Simulation summary

Q: What does ωB97X-D3(BJ) give for the gas-phase reaction MoOF4 + SiH3OSiOSiH3 → MoO(SiF(OSiH3)2)F3 (second reactant: a molecular model of a twofold Si, which is a silylene; surface modeled: silica)?
A: The Mo-F distance (broken bond, in the product) is 3.24 Å, the Mo-F Mayer bond order (broken bond, in the product) is 0.02, the Mo-Si distance (new bond in the product) is 2.54 Å, the Mo-Si Mayer bond order (new bond in the product) is 0.83, the Si-F distance (new bond in the product) is 1.60 Å and the Si-F Mayer bond order (new bond in the product) is 1.16.

Q: What does ωB97X-D3(BJ) give for gaseous MoF4(NH2)⁺ (singlet, cation of: amidotetrafluoromolybdenum)?
A: The Mo-F distance (center to ligand) is 1.792 Å, the Mo-N distance is 1.846 Å, the smallest F-Mo-F angle is 93 degrees, the largest F-Mo-F angle is 169 degrees, the smallest F-Mo-N angle is 84 degrees and the largest F-Mo-N angle is 117 degrees.

Q: What does ωB97X-D3(BJ) give for the association complex formed by MoF6 and AlCl3 in the gas phase before they exchange ligands to yield MoClF5 and AlCl2F (in the singlet electronic state)?
A: The Mo-F distance (bond that the reaction breaks) is 1.94 Å, the Mo-F Mayer bond order (bond that the reaction breaks) is 0.55, the Al-Cl distance (bond that the reaction breaks) is 2.10 Å, the Al-Cl Mayer bond order (bond that the reaction breaks) is 1.17, the Mo-Cl distance (bond that the reaction forms) is 4.09 Å and the Mo-Cl Mayer bond order (bond that the reaction forms) is 0.03.

Task: estimate the ωB97X-D3(BJ) result for gaseous MoFCl2⁻ (quintet, anion of: dichlorofluoromolybdenum).
Answer: Mo-F distance 1.950 Å, Mo-Cl distance (center to ligand) 2.413 Å, Cl-Mo-Cl angle 146 degrees, smallest Cl-Mo-F angle 95 degrees and largest Cl-Mo-F angle 119 degrees

Q: What does ωB97X-V give for an intermediate in the gas-phase ligand-exchange reaction MoF$_{5}$ + BH$_{3}$ → MoHF$_{4}$ + BH$_{2}$F (doublet, with both the old and the new bonds)?
A: The Mo-F distance (bond that the reaction breaks) is 2.05 Å, the Mo-F Mayer bond order (bond that the reaction breaks) is 0.39, the B-H distance (bond that the reaction breaks) is 1.35 Å, the B-H Mayer bond order (bond that the reaction breaks) is 0.52, the Mo-H distance (bond that the reaction forms) is 1.90 Å and the Mo-H Mayer bond order (bond that the reaction forms) is 0.45.

Q: What does ωB97X-D3(BJ) give for the product complex for the gas-phase protonolysis reaction MoF$_{5}$ + HCl → MoClF$_{4}$ + HF (multiplicity: doublet)?
A: The Mo-F distance (bond that the reaction breaks) is 2.35 Å, the Mo-F Mayer bond order (bond that the reaction breaks) is 0.24, the H-Cl distance (bond that the reaction breaks) is 2.54 Å, the H-Cl Mayer bond order (bond that the reaction breaks) is 0.04, the Mo-Cl distance (bond that the reaction forms) is 2.32 Å and the Mo-Cl Mayer bond order (bond that the reaction forms) is 1.02.

Task: estimate the ωB97X-D3(BJ) result for MoOF$_{4}$ + Si$_{2}$H$_{6}$ → MoO(SiH$_{3}$)F$_{3}$ + SiH$_{3}$F (silylation, gas phase).
Answer: Mo-F distance (reacting bond in the first reactant) 1.84 Å, Mo-F Mayer bond order (reacting bond in the first reactant) 0.90, Hirshfeld charge on the Mo in the first reactant 1.13 e, Si-Si distance (reacting bond in the second reactant) 2.33 Å, Si-Si Mayer bond order (reacting bond in the second reactant) 0.95 and Hirshfeld charge on the Si at the reaction site in the second reactant 0.2 e

Task: estimate the ωB97X-D3(BJ) result for the gas-phase pre-insertion complex of MoO$_{2}$F$_{2}$ and SiF$_{2}$ leading to MoO$_{2}$(SiF$_{3}$)F (in the singlet electronic state).
Answer: Mo-F distance (bond that the reaction breaks) 1.82 Å, Mo-F Mayer bond order (bond that the reaction breaks) 0.89, Mo-Si distance (bond that the reaction forms) 3.10 Å, Mo-Si Mayer bond order (bond that the reaction forms) 0.11, Si-F distance (bond that the reaction forms) 3.69 Å and Si-F Mayer bond order (bond that the reaction forms) 0.00

Task: estimate the ωB97X-D3(BJ) result for the reactant complex of the gas-phase ligand exchange MoF6 + Al(C2H5)3 → Mo(C2H5)F5 + Al(C2H5)2F (singlet).
Answer: Mo-F distance (bond that the reaction breaks) 1.86 Å, Mo-F Mayer bond order (bond that the reaction breaks) 0.75, Al-C distance (bond that the reaction breaks) 1.97 Å, Al-C Mayer bond order (bond that the reaction breaks) 1.03, Mo-C distance (bond that the reaction forms) 4.28 Å and Mo-C Mayer bond order (bond that the reaction forms) 0.00

Q: What does ωB97X-D3(BJ) give for the gas-phase MoO$_{2}$F$_{2}$ + CH$_{3}$ → MoO$_{2}$F + CH$_{3}$F abstraction transition state (along the doublet reaction coordinate)?
A: The Mo-F distance (breaking bond) is 1.95 Å, the Mo-F Mayer bond order (breaking bond) is 0.53, the C-F distance (forming bond) is 1.90 Å and the C-F Mayer bond order (forming bond) is 0.25.

Task: estimate the ωB97X-D3(BJ) result for the pre-reactive complex in the gas-phase reaction of MoOF$_{4}$ with Si(OCH$_{3}$)(OSiH$_{3}$)$_{3}$ to form MoO(OSi(OSiH$_{3}$)$_{3}$)F$_{3}$ and CH$_{3}$F (singlet; second reactant: a molecular model of a methoxy group; surface modeled: silica).
Answer: Mo-F distance (bond that the reaction breaks) 1.85 Å, Mo-F Mayer bond order (bond that the reaction breaks) 0.91, C-O distance (bond that the reaction breaks) 1.44 Å, C-O Mayer bond order (bond that the reaction breaks) 0.82, Mo-O distance (bond that the reaction forms) 2.39 Å and Mo-O Mayer bond order (bond that the reaction forms) 0.22

Q: What does ωB97X-D3(BJ) give for MoO$_{2}$F$_{2}$ + SiH$_{2}$Cl$_{2}$ → MoO$_{2}$(SiHCl$_{2}$)F + HF (silylation, gas phase)?
A: The Mo-F distance (reacting bond in the first reactant) is 1.84 Å, the Mo-F Mayer bond order (reacting bond in the first reactant) is 0.82, the Hirshfeld charge on the Mo in the first reactant is 1.10 e, the H-Si distance (reacting bond in the second reactant) is 1.47 Å and the H-Si Mayer bond order (reacting bond in the second reactant) is 0.94.